Computed values

## dimerized silicon (100)-(2×1) with one Si–H bond per dimer atom, reaction Si-H* + Ge(OEt)4 → Si-Ge(OEt)3* + EtOH (ligand exchange on a hydrogen-ended surface), 1.18 nm² cell
r²SCAN+rVV10 results
remark: crowded by its periodic images; its k-points omit Γ, so the gap may be too wide
calculated gap of the thin slab with its surface states (at the transition state): 1.69 eV

## β-Si3N4(10-10) with surface group densities of 4.5 nm⁻² for NH2 and 4.5 nm⁻² for NH, etch step (*N)Si(OH)3 + H2O(g) → *NH + Si(OH)4(g) (H2O breaking the last Si-N back bond; once the site has reacted with 2 H2O; the site also has a dative bond to *NH2), 1.32 nm² cell
HSE06-D3(BJ)//r²SCAN+rVV10 results
calculated gap of the thin slab with its surface states (before the step): 4.69 eV
highest occupied level of the slab (before the step, relative to vacuum): -5.67 eV
lowest unoccupied level of the slab (before the step, relative to vacuum): -0.98 eV
calculated gap of the thin slab with its surface states (after the step, with any gaseous product gone): 4.59 eV
highest occupied level of the slab (after the step, with any gaseous product gone, relative to vacuum): -5.49 eV
lowest unoccupied level of the slab (after the step, with any gaseous product gone, relative to vacuum): -0.89 eV

## α-cristobalite SiO2(101) surface with 4.9 single silanol groups/nm², reaction O-SiH2(NHtBu)* + iPrOH → O-SiH2(OiPr)* + tBuNH2 (co-reactant's ligand exchange; following O-H* + SiH2(NHtBu)2 → O-SiH2(NHtBu)* + tBuNH2; the grafted Si is bonded to one O of the surface), 1.63 nm² cell
HSE06-D3(BJ)//r²SCAN+rVV10 results
calculated gap of the thin slab with its surface states (before the step): 6.12 eV
highest occupied level of the slab (before the step, relative to vacuum): -7.12 eV
lowest unoccupied level of the slab (before the step, relative to vacuum): -1.00 eV
calculated gap of the thin slab with its surface states (at the transition state): 6.39 eV
calculated gap of the thin slab with its surface states (after the step, with any gaseous product gone): 7.35 eV
highest occupied level of the slab (after the step, with any gaseous product gone, relative to vacuum): -8.20 eV

## Cl-terminated Si0.5Ge0.5(100)-(2×1) with one Cl per dimer atom, etch step H(g) → H (on the site's neighbour Si), with the surface's Ge-Si parted (the first reaction of H• near the Ge-Si back bond of (*Si)2(*SiCl)GeCl), near the site: one Si that starts bonded to Si at 2.34, Ge at 2.39, Ge at 2.40 and Ge at 2.40 Å, 1.22 nm² cell
HSE06-D3(BJ)//r²SCAN+rVV10 results
remark: its k-points omit Γ, so the gap may be too wide; one random arrangement of the alloy
calculated gap of the thin slab with its surface states (before the step): 1.89 eV
highest occupied level of the slab (before the step, relative to vacuum): -6.59 eV
lowest unoccupied level of the slab (before the step, relative to vacuum): -4.70 eV
calculated gap of the thin slab with its surface states (with the products adsorbed): 0.77 eV

## bare monoclinic ZrO2(-111), reaction Ti(OiPr)4 → Ti(OiPr)3* + OiPr* (dissociative adsorption), 1.33 nm² cell
HSE06-D3(BJ)//r²SCAN+rVV10 results
remark: the saddle covers only a later part of the step
calculated gap of the thin slab with its surface states (at the transition state): 4.72 eV

## bare Ge(111), with adatoms and rest atoms (2×2), etch step CF3I(g) → CF3 (on 1 Ge) + I (on 1 Ge) (CF3I breaking its C-I bond), 1.66 nm² cell
HSE06-D3(BJ)//r²SCAN+rVV10 results
remark: its k-points omit Γ, so the gap may be too wide
calculated gap of the thin slab with its surface states (before the step): 0.86 eV
highest occupied level of the slab (before the step, relative to vacuum): -4.87 eV
lowest unoccupied level of the slab (before the step, relative to vacuum): -4.01 eV
calculated gap of the thin slab with its surface states (at the transition state): 0.84 eV
calculated gap of the thin slab with its surface states (with the products adsorbed): 0.79 eV